Computed values

Formula; Space group; Case; Method; Result
Ir₄Mg₃Nb; P4/mmm, no. 123; -; BEEF-vdW; E_f -0.5 eV/atom
Cd₂MgS₂Te; P3m1, no. 156; -; PET-OMAD-S (machine-learned potential); "shear modulus (VRH average) 14.81 GPa; Young's modulus E in the Hill approximation 40.37 GPa; stiffness matrix element C11 73.69 GPa; stiffness matrix element C12 39.90 GPa; stiffness matrix element C13 34.13 GPa; stiffness matrix element C33 79.24 GPa"
BeO₂Zn; I4̄2d, no. 122; +0.5% biaxial strain parallel to (100); PET-OMAD-S+D3(BJ) (machine-learned potential); "E(ε) − E(0) 0.294 meV/atom; average in-plane stress (σ_xx + σ_yy)/2 (tensile > 0) 1.055 GPa"
Rb2CaSnO4; P2/m; -; GGA-PBEsol; total (electronic + ionic) dielectric constant 13